Computed values

[r2SCAN+rVV10] Pnma BaBr2(100) on R-3c Al2O3(01-12), fit 3: interfacial work of separation = 0.626 J m-2, shortest interatomic distance across the interface = 2.56 angstrom, interface dipole = 0.231 eV
[r2SCAN+rVV10] cubic ZnSe(110) on a tetragonal BaTiO3(110) substrate, coincidence cell 3: interfacial work of separation = 0.783 J m-2, shortest interatomic distance across the interface = 1.94 angstrom, interface dipole = 1.02 eV
[r2SCAN+rVV10] rhombohedral GeSb2Te4(0001) on a rhombohedral RbPrSe2(0001) substrate: interfacial work of separation = 0.263 J m-2, shortest interatomic distance across the interface = 3.78 angstrom, interface dipole = 2.32 eV
[r2SCAN+rVV10] cubic BaF2(110) on a cubic ZnGa2O4(110) substrate: interfacial work of separation = 0.931 J m-2, shortest interatomic distance across the interface = 1.98 angstrom, interface dipole = -2.11 eV
[r2SCAN+rVV10] Fm-3m Pt(110) on Pnnm RuSb2(110), fit 2 (remark: this method failed a lab check: work of separation): interfacial work of separation = 3.23 J m-2
[r2SCAN+rVV10] body-centered tetragonal In(101) on a trigonal HfTe2(0001) substrate: interfacial work of separation = 0.461 J m-2, shortest interatomic distance across the interface = 3.24 angstrom, interfacial contact potential = -0.848 eV
[r2SCAN+rVV10] CsCl-type PrCd(110) on a rhombohedral KNdTe2(10-14) substrate (remark: this method failed a lab check: work of separation): interfacial work of separation = 0.818 J m-2
[r2SCAN+rVV10] Pbca ZnAs(001) on Fd-3m Si(100), fit 3: interfacial work of separation = 1.29 J m-2, shortest interatomic distance across the interface = 2.31 angstrom, interface dipole = -0.336 eV
[r2SCAN+rVV10] rhombohedral Ba2PCl(10-14) on a PbFCl-type BaHBr(001) substrate: interfacial work of separation = 0.541 J m-2, shortest interatomic distance across the interface = 3.14 angstrom, interface dipole = -1.12 eV
[r2SCAN+rVV10] tetragonal Ba2PbO4(001) on a sillenite Bi12SiO20(100) substrate: interfacial work of separation = 0.980 J m-2, shortest interatomic distance across the interface = 2.15 angstrom, interface dipole = -2.04 eV
[r2SCAN+rVV10] rhombohedral BaTiO3(11-20) on a tetragonal Bi2O2Se(103) substrate: interfacial work of separation = 1.18 J m-2, shortest interatomic distance across the interface = 1.85 angstrom, interface dipole = -0.143 eV
[r2SCAN+rVV10] hexagonal Nb4AlC3(0001) on a fcc Cu(110) substrate, coincidence cell 3: interfacial work of separation = 3.78 J m-2, shortest interatomic distance across the interface = 2.44 angstrom, interfacial contact potential = 0.0769 eV
[r2SCAN+rVV10] cubic PbTe(100) on a monoclinic ZrO2(11-1) substrate: interfacial work of separation = 0.505 J m-2, shortest interatomic distance across the interface = 2.29 angstrom, interface dipole = -0.0476 eV
[r2SCAN+rVV10] tetragonal Sn(100) on a hexagonal MgB2(10-10) substrate, coincidence cell 4: interfacial work of separation = 1.74 J m-2, shortest interatomic distance across the interface = 2.28 angstrom, interfacial contact potential = -0.628 eV
[r2SCAN+rVV10] Amm2 BaTiO3(100) on Fm-3m CaS(100): interfacial work of separation = 1.78 J m-2, shortest interatomic distance across the interface = 2.43 angstrom, interface dipole = 0.354 eV
[r2SCAN+rVV10] cubic ZrN(100) on a rock-salt TbAs(100) substrate: interfacial work of separation = 1.17 J m-2, shortest interatomic distance across the interface = 2.83 angstrom, interfacial contact potential = -1.80 eV
[r2SCAN+rVV10] Re(0001) on TaN-ended Ta2N(11−21) (ε-Fe2N structure): interfacial work of separation = 4.71 J m-2, work of adhesion (lesser of the work of separation and twice the metal surface energy) = 4.71 J m-2, contact angle = 62.1 deg, metal–substrate distance = 2.22 angstrom
[r2SCAN+rVV10] tetragonal HgCdTe2(100) [zincblende (110)] on a tetragonal Ba2ZnN2(110) substrate, coincidence cell 3: interfacial work of separation = 0.668 J m-2, shortest interatomic distance across the interface = 2.27 angstrom, interface dipole = 1.88 eV
[r2SCAN+rVV10] fcc Pb(100) on an orthorhombic CrB(010) substrate: interfacial work of separation = 2.64 J m-2, shortest interatomic distance across the interface = 2.64 angstrom, interfacial contact potential = -0.414 eV
[r2SCAN+rVV10] Fm-3m Pd(100) on Pnma Ca2GeO4(010) (remark: this method failed a lab check: work of separation): interfacial work of separation = 1.01 J m-2
[r2SCAN+rVV10] Pb(111) on W-ended WC(0001) (tungsten carbide structure): interfacial work of separation = 2.34 J m-2, work of adhesion (lesser of the work of separation and twice the metal surface energy) = 0.931 J m-2, contact angle = 0 deg, metal–substrate distance = 2.47 angstrom
[r2SCAN+rVV10] rhombohedral Sr3P2O8(0001) on a cubic Rb2O(111) substrate: interfacial work of separation = 0.814 J m-2, shortest interatomic distance across the interface = 2.39 angstrom, interface dipole = 1.66 eV
[r2SCAN+rVV10] TiN(001) on BeAl2O4(100) (olivine structure) (remark: this method failed a lab check: a work of adhesion's change between two substrates): interfacial work of separation = 1.24 J m-2, work of adhesion (lesser of the work of separation and twice the metal surface energy) = 1.24 J m-2, contact angle = 108 deg
[r2SCAN+rVV10] hexagonal BN(0001) on an orthorhombic CaB2O4(101) substrate: interfacial work of separation = 0.249 J m-2, shortest interatomic distance across the interface = 1.67 angstrom, interface dipole = 0.547 eV
[r2SCAN+rVV10] Pm-3n Nb3Te(110) on P42/mnm RuO2(100): interfacial work of separation = 6.56 J m-2, shortest interatomic distance across the interface = 1.95 angstrom, interfacial contact potential = -2.24 eV
[r2SCAN+rVV10] α-CdP2(100) on a tetragonal BaTiO3(110) substrate: interfacial work of separation = 0.854 J m-2, shortest interatomic distance across the interface = 2.21 angstrom, interface dipole = 0.693 eV
[r2SCAN+rVV10] Al-terminated Ti2AlN(0001)/Cu(111) interface: interfacial work of separation = 3.39 J m-2, work of adhesion (lesser of the work of separation and twice the metal surface energy) = 3.39 J m-2, contact angle = 34.2 deg, metal–substrate distance = 2.11 angstrom
[r2SCAN+rVV10] cubic CdS(110) on an orthorhombic Pb2OClF(001) substrate, coincidence cell 2: interfacial work of separation = 0.608 J m-2, shortest interatomic distance across the interface = 2.24 angstrom, interface dipole = 0.176 eV
[r2SCAN+rVV10] c-BN(100) on an orthorhombic MgTi2O5(110) substrate, coincidence cell 2: interfacial work of separation = 1.50 J m-2, shortest interatomic distance across the interface = 1.41 angstrom, interface dipole = 1.48 eV
[r2SCAN+rVV10] cubic VN(100) on a monoclinic Sr2Ru3O10(110) substrate: interfacial work of separation = 3.45 J m-2, shortest interatomic distance across the interface = 1.67 angstrom, interfacial contact potential = -1.73 eV
[r2SCAN+rVV10] antifluorite Ir2P(111) on a fcc Cu(111) substrate, coincidence cell 3: interfacial work of separation = 3.25 J m-2, shortest interatomic distance across the interface = 2.40 angstrom, interfacial contact potential = 0.0600 eV
[r2SCAN+rVV10] cubic TiN(100) on a tetragonal HgCdTe2(001) [zincblende (100)] substrate (remark: this method failed a lab check: work of separation): interfacial work of separation = 0.689 J m-2